DFT results

r²SCAN+rVV10 predicts that LiHgPO₄ (P4̄2₁m, #113) (temperature: 600 K) has a frequency below which heat is carried (50%) of 50 cm-1 and a frequency below which heat is carried (90%) of 191 cm-1.
r²SCAN with spin–orbit coupling gives CdSnAsP (Cc) (remark: The undoped crystal's own electrons and holes change the coefficient by 10 μV/K or more up to 10¹⁸ per cm³ at 600 K and up to 10¹⁹ at 900 K, and the second set's often at heavier doping and lower temperature too. Those values, of which some even have their sign reversed, hang on the gap, and on giving electrons and holes the same relaxation time. r2SCAN usually makes a gap too narrow. HSE06 gives these bands a gap of 0.74 eV) a undoped conductivity over relaxation time (third, 300 K) of 0.00045 ×10¹⁸ per Ω m s, a undoped conductivity over relaxation time (third, 600 K) of 0.059 ×10¹⁸ per Ω m s and a undoped conductivity over relaxation time (third, 900 K) of 0.38 ×10¹⁸ per Ω m s.
HSE06 with spin–orbit coupling predicts that CB electrons in SrCaZnN₂ (I4mm, #107) has a Seebeck coefficient at 900 K (doping 1e+18 per cm³) of -749 μV/K, a Seebeck coefficient at 900 K (doping 1e+19 per cm³) of -552 μV/K, a Seebeck coefficient at 900 K (doping 1e+20 per cm³) of -362 μV/K and a Seebeck coefficient at 900 K (doping 1e+21 per cm³) of -196 μV/K.
r2SCAN meta-GGA gives K₂ZnP₄O₁₂ (Cc, #9) (remark: signs depend on the cell's orientation) an electrons' part of the Pockels coefficient (r33) of -0.03 pm/V, an electrons' part of the Pockels coefficient (r13) of 0.06 pm/V, an electrons' part of the Pockels coefficient (r42) of 0.03 pm/V, an electrons' part of the Pockels coefficient (r21) of 0.08 pm/V, an electrons' part of the Pockels coefficient (r51) of 0.06 pm/V and an electrons' part of the Pockels coefficient (r53) of -0.09 pm/V.
r2SCAN meta-GGA gives CoNi₇Si₈ (P1̄, #2) a mean on site force constant (Co) of 224 N/m, a mean on site force constant (Ni) of 179 N/m and a mean on site force constant (Si) of 179 N/m.
r²SCAN+rVV10 predicts that CsHoCdTe₃ (Cmcm, #63) has a vibrational free energy (50 K) of 15 meV/atom, a vibrational free energy (100 K) of 5 meV/atom, a vibrational free energy (200 K) of -28 meV/atom, a vibrational free energy (298 K) of -74 meV/atom, a vibrational free energy (600 K) of -258 meV/atom and a vibrational free energy (1000 K) of -562 meV/atom.
r2SCAN meta-GGA predicts that Bi₂IrO₆ (Pc, #7) (remark: may be too low, without LO-TO splitting) has a highest phonon frequency of 720 cm-1.
r²SCAN with spin–orbit coupling predicts that CB electrons in zinc gallium telluride (P4̄2m, #111) (remark: The undoped crystal's own electrons and holes change the coefficient by 10 μV/K or more up to 10¹⁸ per cm³ at 900 K, and the second set's often at heavier doping and lower temperature too. Those values hang on the gap, and on giving electrons and holes the same relaxation time. r2SCAN usually makes a gap too narrow. HSE06 gives these bands a gap of 1.08 eV) has a Seebeck coefficient at 600 K (doping 1e+18 per cm³) of -510 μV/K, a Seebeck coefficient at 600 K (doping 1e+19 per cm³) of -316 μV/K, a Seebeck coefficient at 600 K (doping 1e+20 per cm³) of -148 μV/K and a Seebeck coefficient at 600 K (doping 1e+21 per cm³) of -48 μV/K.
r²SCAN+U+rVV10 gives VO(SeO₃)·H₂O (P1̄, #2) a mean on site force constant (V) of 492 N/m, a mean on site force constant (H) of 273 N/m, a mean on site force constant (Se) of 524 N/m and a mean on site force constant (O) of 322 N/m.
r2SCAN meta-GGA predicts that CaTe₂O₅ (Pbcn, #60) (temperature: 300 K) has a lattice thermal conductivity of 1.3 W/(m K), an isotopically pure lattice thermal conductivity of 1.3 W/(m K), a lattice thermal conductivity in 100 nm grains of 1.1 W/(m K), a lattice thermal diffusivity of 0.69 mm²/s, an isochoric heat capacity of 1.88 MJ/(m³ K) and a heat capacity weighted anharmonic linewidth percent of frequency of 3.3.
r²SCAN+rVV10 predicts that BaY₂Te₄ (Pnma, #62) (temperature: 300 K) has a frequency below which heat is carried (50%) of 37 cm-1 and a frequency below which heat is carried (90%) of 88 cm-1.
r2SCAN meta-GGA gives ZnPt(CN)4 (P42/mcm) a vibrational free energy (50 K) of 103 meV/atom, a vibrational free energy (100 K) of 100 meV/atom, a vibrational free energy (200 K) of 87 meV/atom, a vibrational free energy (298 K) of 67 meV/atom, a vibrational free energy (600 K) of -27 meV/atom and a vibrational free energy (1000 K) of -201 meV/atom.
r2SCAN meta-GGA predicts that Nb₂PdS₅ (C2/m, #12) has a volume of 19.2 Å³/atom.
r²SCAN+U and HSE06 gives MnSb2O6 (P-31m) a highest polar longitudinal frequency of 709 cm-1.
r2SCAN meta-GGA predicts that Ba₇Pt(BO₃)₆ (R3̄, #148) (temperature: 600 K) has a cubic forces at classical thermal displacements percent of harmonic of 20, a four phonon percent of heat carrying phonons scattering of 19 and a tunnelling percent of conductivity of 43.
r²SCAN+rVV10 gives cadmium dichloride (R3̄m, #166) (temperature: 300 K) a lattice thermal conductivity (a) of 3.6 W/(m K), a lattice thermal conductivity (b) of 3.6 W/(m K) and a lattice thermal conductivity (c) of 0.89 W/(m K).
r2SCAN meta-GGA predicts that antiperovskite Mn3PdN (Pm-3m) has a mean on site force constant (Mn) of 162 N/m, a mean on site force constant (Pd) of 90 N/m and a mean on site force constant (N) of 211 N/m.
r2SCAN meta-GGA predicts that Pb2P3O10 (Cm) (remark: has imaginary modes; may be too low, without LO-TO splitting) has a highest phonon frequency of 1145 cm-1.
r²SCAN+rVV10 gives Sn3GeS4 (Pm) (at 300 K) a lattice thermal conductivity (a) of 1.6 W/(m K), a lattice thermal conductivity (b) of 4.1 W/(m K) and a lattice thermal conductivity (c) of 1.1 W/(m K).
r²SCAN+U and HSE06 gives CuCo₂F₉ (C2, #5) a strongest infrared line of 553 cm-1, a strongest infrared line's intensity of 1673 km/mol, a total infrared intensity of 6214 km/mol and a highest polar longitudinal frequency of 706 cm-1.
r2SCAN meta-GGA predicts that La₆Sb₄O₁₂Te₃ (Fd3̄m, #227) (temperature: 600 K) has a median free path (heat carriers) of 49 nm, a median speed (heat carriers) of 2.2 km/s and a median lifetime (heat carriers) of 14 ps.
r2SCAN meta-GGA predicts that Ag₆BiF₁₂ (P1̄, #2) has a mean phonon frequency of 177 cm-1, a Debye temperature of the mean phonon frequency of 339 K, a widest phonon gap of 34 cm-1, a zero point energy of 32.9 meV/atom and an isochoric specific heat at 298 K of 0.404 J/(g K).
r2SCAN meta-GGA predicts that PtAg7 (Fm-3m) has an electron phonon coupling lambda of 0.10, a three lowest branches share of lambda of 20 %, a superconducting temperature of 0.00 K, a superconducting temperature anisotropic of 0.00 K, a Sommerfeld coefficient with phonon enhancement of 4.2 mJ/(K² mol of formula units) and a states of both spins at Fermi level of 0.20 per eV per atom.
HSE06 with spin–orbit coupling gives mobile holes (h⁺) in NaCuSe (P4/nmm, #129) a Seebeck coefficient at 300 K (doping 1e+18 per cm³) of 486 μV/K, a Seebeck coefficient at 300 K (doping 1e+19 per cm³) of 299 μV/K, a Seebeck coefficient at 300 K (doping 1e+20 per cm³) of 163 μV/K and a Seebeck coefficient at 300 K (doping 1e+21 per cm³) of 66 μV/K.
r2SCAN meta-GGA predicts that γ-calcium metaphosphate (Cc, #9) (remark: without LO-TO splitting) has a top optical phonon of 1291 cm-1.
r2SCAN meta-GGA gives TaPd₂ (Immm, #71) (temperature: 600 K) a cubic forces at classical thermal displacements percent of harmonic of 21, a four phonon percent of heat carrying phonons scattering of 14 and a tunnelling percent of conductivity of 3.
r2SCAN meta-GGA predicts that Hf₂Mn (Fd3̄m, #227) has a mean on site force constant (Hf) of 133 N/m and a mean on site force constant (Mn) of 117 N/m.
r2SCAN meta-GGA gives Ti₂AlC (R3m, #160) a superconducting temperature at other mu star (0.10) of 0.00 K and a superconducting temperature at other mu star (0.16) of 0.00 K.
HSE06 with spin–orbit coupling gives AgGaTe2 (I-42d) a undoped conductivity over relaxation time (600 K) of 8.2e-05 ×10¹⁸ per Ω m s and a undoped conductivity over relaxation time (900 K) of 0.0047 ×10¹⁸ per Ω m s.
r2SCAN meta-GGA gives In₂Ga₃P₃S₃ (Pmm2, #25) (temperature: 300 K) a frequency below which heat is carried in 100 nm grains (50%) of 75 cm-1 and a frequency below which heat is carried in 100 nm grains (90%) of 167 cm-1.
r2SCAN meta-GGA gives potassium lutetium sulfide (R3̄m, #166) (temperature: 300 K) a lattice thermal conductivity within one 100 nm grain (a) of 4.4 W/(m K), a lattice thermal conductivity within one 100 nm grain (b) of 4.4 W/(m K) and a lattice thermal conductivity within one 100 nm grain (c) of 1.5 W/(m K).
r2SCAN meta-GGA predicts that Ag₂CdSiTeS₃ (Cm, #8) has a nearest neighbours (Si–S) of 2.13 Å, a nearest neighbours (Si–Te) of 2.52 Å, a nearest neighbours (Ag–S) of 2.55 Å and a nearest neighbours (Cd–S) of 2.57 Å.